* Pd5Sn [C2/m], (100) surface, 12.4 Å film: HSEsol theoretical VBM–CBM gap 0.0 eV
* Pt6Rh2Ru(010) surface [C2/m], film thickness 5.8 Å: MACE-MPA-0 (machine-learned potential) surface formation energy 2.1 J m-2
* Br5CsMgRb2 [Immm], Ba_Rb center, 1 out of 8: DFT (r2SCAN) a-axis length 5.289 angstrom, unit-cell parameter b 7.979 angstrom, cell parameter along the c axis 16.08 angstrom, mean dopant-site bond length (CN = 7) 3.332 angstrom, relative change in volume per atom 0.999 %
* C5Ca4FeNi2 [C2/m]: hybrid DFT (HSE06) (remark: not the ground state; doubtful: the cell isn't fully relaxed) net spin moment 0.2 μB per atom